DFT results

We ran DFT-r2SCAN on V_Se^{0} (site 3 of 7) in a sheet of Hf2Ti2Se7Te (36-atom host supercell) and found that its thickness d from the bottommost to the topmost atom is 3.433 angstrom, its average nearest-neighbor outward relaxation at the defect site is 0.397 angstrom and its greatest distance moved by any host atom is 0.405 angstrom. We ran DFT-r2SCAN on the (100) face of iron aluminum boride (Fe2AlB2) (P4/mbm, No. 127) (thickness t = 8.3 Å) and found that its net magnetization is 0.7 μB/atom. When Sr8Si3GeO16 (P1, No. 1) is calculated with DFT-PBEsol, the formation energy referenced to the P21/c phases of Sr2SiO4 and Sr2GeO4 is 2.842 meV atom⁻¹. We ran DFT-PBEsol on silver zinc tin oxide (Ag2ZnSnO4) (Pc, No. 7) (remark: doubtful: the gap is so narrow that the bands may be crossed or inverted) and found that its computed bandgap is 0.1 eV. When Ca_Sn in stannite-type Cu2ZnSnS4 (1 of 4 replaced) is calculated with SevenNet-0 (machine-learned potential), the energy of substitution is -1.8 eV. We ran DFT-PBEsol on the (0001) face of Pd (R-3m, No. 166) (thickness t = 13.6 Å) and found that its workfunction is 5.4 eV. In experiments on Pd (Fm-3m), the work function is 4.99 eV (Richardson value, thermionic emission). When WSi3O8 (C222, No. 21) is calculated with DFT-r2SCAN, the average DOS within approximately ±0.4 eV of the Fermi level is 0.456 states/eV per atom. When Lu_Y (18-fold site) in yttrium palladium gold boride (YPd3AuB) (P6/mmm, No. 191) (1 of 6 replaced) is calculated with PET-OMAD-S (machine-learned potential), the energy of substitution is 0.4 eV. When the Y-Ga-Al compound YGa3Al2 (P-3m1, No. 164) is calculated with vdW-DF-C09, the average DOS within approximately ±0.2 eV of the Fermi level is 0.211 states/eV per atom. We ran PET-MAD-S 1.6 (machine-learned potential) on the (110) face of Y-Sc-Cu compound Y4ScCu5 (P4/mmm, No. 123) (thickness t = 9.6 Å) and found that its specific surface energy is 1.1 J/m². We ran DFT-PBEsol on titanium vanadium oxide (TiVO3) (R3c, No. 161) and found that its largest atomic spin magnetic moment is 1.648 μB. When a 2D form of InSbS (Cm, No. 8) (1 monolayer) is calculated with SevenNet-l3i5+D3(BJ) (machine-learned potential), the cleaving energy is 0.7 J/m².